First-principles data

r²SCAN gives trigonal Ga₃Al₃As₂Sb₄ (P3m1) an atomic volume of 27.2 Å3/atom.